Simulation summary

formula	space group	case	method	remark	result
SnGe4Si7	Cm, #8	Al_Ge defect (site 3 of 4), 1 out of 12	r2SCAN	-	unit-cell parameter a 14.75 Å; unit cell dimension b 3.938 Å; c 9.481 Å; mean dopant–neighbour distance over the 4 closest atoms 2.429 Å; change in average atomic volume 0.374 %
Al6Ga9P3As10Te2	P1, #1	pair in the far arrangement	r2SCAN	-	unit-cell parameter a 7.001 Å; unit cell dimension b 9.868 Å; c 10.73 Å; shortest Te–Te distance 5.795 Å
MoRh4	I4/m	-	r2SCAN	-	unit-cell parameter a 6.045 Å; c 3.835 Å; density 12.03 g/cm^3; avg. NN distance r_NN 2.674 Å; shortest nearest-neighbor distance 2.670 Å
Ce2Br5	P2_1/m, #11	-	PBEsol	-	unit-cell parameter a 7.779 Å; unit cell dimension b 4.104 Å; c 13.43 Å; density 5.265 g/cm^3; avg. NN distance r_NN 2.973 Å; lattice parameter β (conventional cell) 90.74 deg
Cu10ZrSr	Pmmm, #47	-	r2SCAN	-	unit-cell parameter a 4.004 Å; unit cell dimension b 5.028 Å; c 8.720 Å
weberite FeNiNa2F7	-	Co_Ni defect, 1 out of 4	r2SCAN	not the ground state	unit-cell parameter a 7.195 Å; unit cell dimension b 10.26 Å; c 7.455 Å; mean dopant–neighbour distance over the 6 closest atoms 1.990 Å; change in average atomic volume 0.424 %
Sc4ZnC2Bi	P-6m2, #187	-	r2SCAN	-	unit-cell parameter a 3.375 Å; c 14.65 Å; density 5.493 g/cm^3; avg. NN distance r_NN 2.494 Å; shortest nearest-neighbor distance 2.249 Å
Zn2MnO3	Cc, #9	-	r2SCAN	-	unit-cell parameter a 5.644 Å; unit cell dimension b 9.793 Å; c 5.599 Å
Sc3CAs	Cmcm, #63	-	r2SCAN	-	unit-cell parameter a 3.566 Å; unit cell dimension b 11.22 Å; c 8.657 Å; density 4.252 g/cm^3; avg. NN distance r_NN 2.391 Å; shortest nearest-neighbor distance 2.264 Å
PtCoFe	I4mm, #107	-	PBEsol	-	unit-cell parameter a 2.680 Å; c 10.40 Å; density 13.78 g/cm^3; avg. NN distance r_NN 2.496 Å; shortest nearest-neighbor distance 2.427 Å
chalcopyrite magnesium silicon diphosphide	-	Br_P defect, 1 out of 32	r2SCAN	-	unit-cell parameter a 5.716 Å; c 10.30 Å; change in average atomic volume 0.861 %
Al2O3	Pm	Cl substituting for O (site 8 of 9), 1 in 18	r2SCAN	-	unit-cell parameter a 7.343 Å; unit cell dimension b 3.024 Å; c 7.645 Å; mean dopant–neighbour distance over the 3 closest atoms 2.494 Å; change in average atomic volume 2.087 %